gaseous Zr(NEt2)4; PBE0-D3(BJ); μ: 0.60 D; orbital energy of the HOMO: -5.50 eV; calculated frontier orbital energy gap: 5.26 eV; ZPVE: 1451.2 kJ/mol; standard molar entropy S°_m(298 K): 814 J/(mol K); ω of the strongest IR band (harmonic): 3120 cm^-1
gaseous Pt(PMe3)2; PBE0-D3(BJ); μ: 0.01 D; orbital energy of the HOMO: -5.05 eV; calculated frontier orbital energy gap: 4.80 eV; ZPVE: 600.7 kJ/mol; standard molar entropy S°_m(298 K): 520 J/(mol K); ω of the strongest IR band (harmonic): 954 cm^-1
C–Ru pair (neutral atoms, isolated), most stable electronic state found, plus sign indicates excess positive charge on the Ru side; scalar-relativistic r2SCAN; dipole moment at a separation of 0.15 Å: 0.01 D; dipole moment at a separation of 0.2 Å: -2.00 D; dipole moment at a separation of 0.25 Å: 1.60 D; dipole moment at a separation of 0.3 Å: 1.21 D; dipole moment at a separation of 0.35 Å: 0.24 D; dipole moment at a separation of 0.4 Å: -0.90 D
an isolated pair of neutral Ne and Ti atoms, lowest electronic state found, positive if the Ti end is positive; scalar-relativistic r2SCAN; dipole moment at a separation of 0.125 Å: -1.17 D; dipole moment at a separation of 0.15 Å: -1.21 D; dipole moment at a separation of 0.2 Å: -1.23 D; dipole moment at a separation of 0.25 Å: 3.03 D; dipole moment at a separation of 0.3 Å: 2.99 D; dipole moment at a separation of 0.35 Å: 2.98 D